C7H5O2Cl (chlorobenzoic acid) in P-1 / r²SCAN+rVV10 / calculated smallest direct gap 3.46 eV
Rb3ZnBr5 in Pnma / DFT-HSE06 / calculated smallest direct gap 4.97 eV / calculated Eg^SOC 4.85 eV / calculated minimum direct band gap with spin-orbit coupling 4.85 eV
Ba3Bi2RuO9 in P-1 / DFT-HSE06 / calculated smallest direct gap 1.33 eV
La7RuCl12 in R-3 / r²SCAN+rVV10 / calculated smallest direct gap 0.30 eV
Sr2CuO2F2 in I4/mmm / DFT-r2SCAN / calculated smallest direct gap 1.14 eV
Na3Sc3HfO8 in R-3m / DFT-HSE06 / calculated smallest direct gap 5.81 eV / calculated Eg^SOC 5.76 eV / calculated minimum direct band gap with spin-orbit coupling 5.76 eV
SrNp2N4 in I41/amd / DFT-r2SCAN / calculated smallest direct gap 0.48 eV / calculated Eg^SOC 0.25 eV
Na2YPuO4 in P2/m / r²SCAN+U / calculated smallest direct gap 1.76 eV / calculated Eg^SOC 1.44 eV
TlTi5Se8 in C2/m / DFT-HSE06 / calculated smallest direct gap 0.61 eV
KTl2Br4 in P2/m / DFT-HSE06 / calculated smallest direct gap 0.84 eV / calculated Eg^SOC 0.60 eV
Zr2BrCl5 in Amm2 / DFT-HSE06 / calculated smallest direct gap 1.18 eV / calculated Eg^SOC 1.10 eV
BiTa3O9 in P21/m / DFT-HSE06 / calculated smallest direct gap 4.29 eV / calculated Eg^SOC 4.04 eV / calculated minimum direct band gap with spin-orbit coupling 4.04 eV